First-principles data

## orthorhombic LiB₂CN (Pbcm)
hybrid DFT (HSE06) results
computed band gap: 2.54 eV

## rhombohedral bismuth indium selenide BiInSe₃ (R3m)
HSE06+D3 results
volume: 25.6 Å³ per atom

## hexagonal SrHg₃ intermetallic (P6₃/mmc)
r²SCAN+rVV10 results
computed band gap: 0.00 eV

## orthorhombic lithium hafnium nitride LiHf₂N₃ (Cmcm)
DFT (r2SCAN) results
electron effective mass: 0.40 electron masses

## hexagonal magnesium titanium aluminum boride Mg₆TiAlB₄ (P6̄m2)
DFT (r2SCAN) results
magnetic moment: 0.00 μB per atom

## RbK(IO3)2 (R3m)
hybrid DFT (HSE06) results
computed least direct gap: 3.82 eV

## rhombohedral KBe₂C₂O₆F (R3)
DFT (r2SCAN) results
magnetic moment: 0.00 μB per atom

## tetragonal Na₅C₂N₇ (I4/mmm)
r²SCAN+rVV10 results
volume: 12.9 Å³ per atom